crystal	space group	case	functional	result
CaCd2C3N6	C2/m, no. 12	(010)-oriented surface, 16.0 Å thick layer	r2SCAN meta-GGA	mean NN distance 1.509 Å; film thickness measured between the outermost atomic centers 14.40 Å; minimum interatomic distance 1.226 Å
BeGePAs	R3m, no. 160	-	GGA-PBEsol	electronic density of states near the Fermi level (within about 0.4 eV) 0.101 states/eV per atom
PdNiGeSi	Pmn21	(010) surface, 17.2 Å film	GGA-PBE	mean NN distance 2.387 Å; film thickness measured between the outermost atomic centers 16.32 Å; minimum interatomic distance 2.288 Å
Al5PAs3Sb	R3m, no. 160	(11-20)-oriented surface, 4.1 Å thick layer	GGA-PBE	electron affinity 3.70 eV